DFT results

| Crystal | Symmetry | Method | net spin moment [μ_B/atom] |
|---|---|---|---|
| Ba2LuRuO6 (barium lutetium ruthenium oxide) | P4/mmm | r²SCAN | 0.28 |